crystal; symmetry; case; method; remark; surface formation energy [J/m2]; experiment
ZrPd5Zn4; P4/mmm; (101) surface, 11.8 Å film; BEEF-vdW; doubtful: it includes the strain energy of another functional's geometry; 1.45; -
Ti3Al; P63/mmc; (10-10) face, 19.7 Å film; EAM (force field); -; 1.36; -
Cu2AlBSe4; I-4; (100) face, 5.4 Å film; PET-MAD-S 1.6 (machine-learned potential); doubtful: the cells may differ in a second way, such as a distortion that only some of them made, so their differences needn't come from the stated change; 0.70; -
BaInP; Pnma; (100) face, 3.8 Å film; PBEsol; -; 0.59; -
GaAs; P42/mnm; (100) face, 10.4 Å film; SCAN+rVV10; doubtful: it includes the strain energy of another functional's geometry; 0.54; GaAs (F-43m): surface energy 0.76 J/m² (single crystal, (110) face, double cantilever beam)
RbKCl2; Fm-3m; (110) face, 10.8 Å film; r2SCAN; -; 0.22; -
CoB; I41/amd; (110) face, 4.1 Å film; PBEsol; -; 2.42; -
Ca2HfPbO6; P21/c; (010) surface, 11.6 Å film; r2SCAN; -; 1.30; -
ScCrAs2; R-3m; (11-20) face, 5.6 Å film; PBEsol; -; 1.49; -
MnPd4; I4/m; (110) surface, 12.9 Å film; HSE06; "not the ground state; doubtful: it includes the strain energy of another functional's geometry"; 1.65; -
Ti3InAl2; P4/mmm; (101) face, 8.4 Å film; r²SCAN+D3(BJ)-ATM; -; 2.07; -
CaAgGe2; Pnma; (001) face, 11.1 Å film; LDA; doubtful: it includes the strain energy of another functional's geometry; 0.64; -
Nb4AlB; P4/mcc; (101) face, 3.9 Å film; HSE12; doubtful: it includes the strain energy of another functional's geometry; 2.64; -
NaPrO2; I41/amd; (001) face, 5.4 Å film; r²SCAN+SOC; doubtful: it includes the strain energy of another functional's geometry; 0.45; -
Mg3Y4Bi; R-3m; (10-10) face, 7.7 Å film; r2SCAN; -; 1.03; -
Sr2FeNbO6; P21/c; (010) surface, 11.1 Å film; PBEsol; not the ground state; 1.06; -